Computed values

Formula; Symmetry; System; Method; Remark; Mean outward shift of the defect site's first shell of neighbours [Å]; Largest shift of a host atom [Å]
ordered Hf₀.₂Zr₀.₈C; C2/m, monoclinic; neutral carbon vacancy (V_C) (site 1 of 3), 30-atom cell; DFT-r2SCAN; -; 0.111; 0.112
NbMnAu2; P4/mmm; neutral Au vacancy, 32-atom cell; DFT-PBEsol; -; -0.045; 0.053
Ca2AgGa6Sn; P-4m2; neutral Sn-on-Ga antisite (site 3 of 4), 30-atom cell; DFT-r2SCAN; -; 0.153; 0.163
InAg₂Au; P3̄m1, trigonal; neutral gold vacancy (V_Au), 36-atom cell; DFT-r2SCAN; -; -0.053; 0.077
Al6As5Sb; R3; neutral As vacancy (site 3 of 3), 48-atom cell; DFT-r2SCAN; -; -0.046; 1.047
NiCo₂W; P4/mmm, tetragonal; neutral cobalt vacancy (V_Co), 32-atom cell; DFT-r2SCAN; -; -0.018; 0.086
ordered Mg₀.₅Cd₀.₅In₂O₄; R3m, rhombohedral; neutral oxygen vacancy (V_O) (next to 3 In and 1 Mg), 28-atom cell; DFT-r2SCAN; -; 0.063; 0.353
MnMoWV; F4̄3m, cubic; neutral molybdenum vacancy (Vac_Mo), 32-atom cell; DFT-r2SCAN; doubtful; -0.068; 0.101
K2NaTiOF5; I4mm; neutral Na-on-K antisite, 30-atom cell; DFT-PBEsol; -; -0.018; 0.076
Au₂ZrMg₃; Pmc2₁, orthorhombic; neutral antisite gold on the magnesium sublattice (Au_Mg) (next to 5 Au, 4 Mg and 4 Zr), 24-atom cell; DFT-PBEsol; -; -0.015; 0.169
TiV2Co9; P4/mmm; neutral Ti vacancy, 48-atom cell; DFT-PBEsol; -; -0.085; 0.133
Nb2Co2GaBi; I-42d; neutral Bi-on-Ga antisite, 24-atom cell; DFT-r2SCAN; -; 0.090; 0.111